Calculated properties

- β-AlGaO3 (C2/m): MACE-MPA-0 (machine-learned potential) energy of mixing from Ga2O3 and Al2O3 in the C2/m structure 19.36 meV/atom